Computed values

crystal; space group; system; theory; remark; result
Nb5Ir4Pd; P4/mmm; -; DFT (LDA); -; density of states within about 0.2 eV of the Fermi energy 0.825 states/eV per atom
MnP-type SnPd; -; (110) slab, t_film = 9.9 Å; DFT (r2SCAN); doubtful; density of states within about 0.2 eV of the Fermi energy 0.327 states/eV per atom
PdCuSn; I4/mmm; -; OFR2; -; density of states within about 0.2 eV of the Fermi energy 0.367 states/eV per atom
Zn4VTi; P4/mmm; (110) slab, t_film = 7.7 Å; WC; doubtful; "density of states within about 0.2 eV of the Fermi energy 0.663 states/eV per atom; spin polarisation of the electronic states near the Fermi level -8.89 %; largest atomic spin magnetic moment 1.472 μ_B"
Ba2SrMg; P4/mmm; -; hybrid DFT (HSE06); -; "density of states within about 0.2 eV of the Fermi energy 0.987 states/eV per atom; average Fermi velocity 3.250 10⁵ m/s"
CoSc2Mg; P4/mmm; (110) slab, t_film = 4.4 Å; WC; -; "density of states within about 0.2 eV of the Fermi energy 1.084 states/eV per atom; largest atomic spin magnetic moment 0.000 μ_B"
FeSc4Te; C2/c; (001) slab, t_film = 7.6 Å; DFT (PBEsol); -; density of states within about 0.2 eV of the Fermi energy 1.068 states/eV per atom
SnNiRhHf; F-43m; (110) slab, t_film = 6.7 Å; DFT (r2SCAN); -; density of states within about 0.2 eV of the Fermi energy 0.615 states/eV per atom